Simulation summary

According to PBEsol, Cd₃Hg₃S₄Se₂ (space group P1, #1) has an enthalpy of formation of -0.4 eV/atom.
At the MS1 level, Ba₈AgAs₅ (space group I4̄, #82) (remark: doubtful: it includes the strain energy of another functional's geometry) shows an enthalpy of formation of -1.1 eV/atom.
At the SevenNet-l3i5+D3(BJ) (machine-learned potential) level, Mo5S7SeTe2 (space group Cm) shows an enthalpy of formation of -0.8 eV/atom.
At the r²SCAN+rVV10 level, SrCuCrS₃ (space group P2₁/m, #11) shows an enthalpy of formation of -1.4 eV/atom.
At the PBEsol level, Fr3OI (space group P63/mmc) shows an enthalpy of formation of -1.3 eV/atom.
At the LDA level, USn₃ (space group Pm3̄m, #221) (remark: not the ground state; doubtful: it includes the strain energy of another functional's geometry) shows an enthalpy of formation of -0.1 eV/atom. In experiments on it, the formation enthalpy is -96.6 kJ/mol (298 K).
At the LDA level, LaCu₂P₂ (space group P4/nmm, #129) (remark: doubtful: it includes the strain energy of another functional's geometry) shows an enthalpy of formation of -0.7 eV/atom.
At the PET-MAD-S 1.6 (machine-learned potential) level, Hf₂Ta₄NbC₇ (space group I4mm, #107) shows an enthalpy of formation of -0.8 eV/atom.
At the PBEsol level, MnFe₄Pt₂Ni₃ (space group P4mm, #99) shows an enthalpy of formation of -0.1 eV/atom.
According to r²SCAN+rVV10, NiAg2Cu5 (space group R3m) (remark: doubtful: it includes the strain energy of another functional's geometry) has an enthalpy of formation of 0.1 eV/atom.
At the rVV10 level, a nanosheet of InGeTe (space group R3̄m, #166) (1L nanosheet) shows an enthalpy of formation of -0.1 eV/atom.
At the PET-OMat-S (machine-learned potential) level, MgAg₃Ga₃ (space group R3̄, #148) shows an enthalpy of formation of -0.1 eV/atom.
At the PBEsol level, Hf₅Te₄ (space group I4/m, #87) shows an enthalpy of formation of -0.7 eV/atom.
At the SevenNet-l3i5 (machine-learned potential) level, Na2Li2SrP2 (space group R-3m) shows an enthalpy of formation of -0.7 eV/atom.
According to SOGGA, LaIrRhO₆ (space group P312, #149) (remark: not the ground state) has an enthalpy of formation of -1.5 eV/atom.
According to N12, PdCd₃ (space group P6₃/mmc, #194) has an enthalpy of formation of -0.2 eV/atom.